Li$_{6}$FeO$_{4}$ [P1] by PBE+U -> ΔH$_{f}$ -1.91 eV/atom
Sr$_{4}$TiGeO$_{8}$ [Cmmm] by DFT-PBEsol -> ΔH$_{f}$ -2.89 eV/atom
Cs3SbO4 [Imm2] by AM05 (remark: doubtful: it includes the strain energy of another functional's geometry) -> ΔH$_{f}$ -1.56 eV/atom
W$_{2}$CoNi$_{2}$Si$_{4}$ [P3m1] by DFT-PBEsol -> ΔH$_{f}$ -0.10 eV/atom